Simulation summary

Crystal, Space group, Case, Method, Remark, γ_surf [J m⁻²]
Pb₅S₂Se₂Te, R3̄m, "(112̄0) slab, t_film = 8.6 Å", MACE-MPA-0 (machine-learned potential), -, 0.20
yttrium hafnate, C2/m, "(010) slab, t_film = 14.1 Å", GGA-PBEsol, -, 1.30
PtPdGeSi, Pmc21, "(110) surface, 9.3 Å film", r2SCAN meta-GGA, doubtful: it includes the strain energy of another functional's geometry, 1.05
HfNbC2, R-3m, "(11-20) surface, 9.7 Å film", SevenNet-0 (machine-learned potential), -, 2.86